crystal	space group	case	functional	result
TaCoAs2	P63/mmc	-	DFT-r2SCAN	energy of formation -0.39 eV/atom
Ca₄Y₄Mn₂Fe₂GaZr₃O₂₄	Cc	-	DFT-r2SCAN	energy of formation -3.10 eV/atom
Sr₄FeCu₂ZnGe₄	P3m1	double counting: fixed, kelvin: 600	r2SCAN+DMFT at 600 K with a fixed double counting, paramagnetic	paramagnet's gap by DMFT 0.0 eV; paramagnet's largest lasting local moment along one axis by DMFT 2.36 μB; largest instantaneous local moment along one axis by DMFT 2.56 μB
Zn₂BeSe₃	P3₁	-	DFT-HSE06	calculated band gap 3.20 eV
Ba2Si(BF4)2F6	C2/m	-	DFT-r2SCAN	net moment 0.00 μB/atom
Ti15FeC16	Im-3m	(100) surface	DFT-r2SCAN	surface energy 1.70 J/m2
Ca₂Sc₂O₅	Cmcm	-	DFT-r2SCAN	volume 12.4 Å³/atom
NiGe₂O₅	P2₁/c	-	r2SCAN+U	volume 9.6 Å³/atom